Q: What does a calculation of effective masses (r²SCAN on HSE06's structure, without spin-orbit coupling) give for mercury(II) tungstate (HgWO$_{4}$) (C2/c)?
A: The average effective mass of holes with the r²SCAN functional is 1.44 m₀, the m*$_{DOS}$,e is 1.73 m₀, the electron effective mass in the lightest direction is 0.38 m₀, the maximum directional electron effective mass is 2.42 m₀, the vertical energy gap from the conduction band edge to the next band up is 0.52 eV and the hole DOS mass is 2.63 m₀.

Q: What does r²SCAN+rVV10 give for Ti$_{2}$O$_{3}$(CNO)$_{2}$ (Cm)?
A: The V/N is 13.0 Å³ per atom.

Q: What does r²SCAN+rVV10 give for tetragonal TlInTe2 (I4/mcm)?
A: The ε$_{s}$ is 30.1.

Task: estimate the DFT (PBEsol) result for MgAl$_{2}$Ge$_{2}$ (P$\bar{3}$m1).
Answer: theoretical density 3.81 g/cc and N(E$_{F}$) 0.20 per eV per atom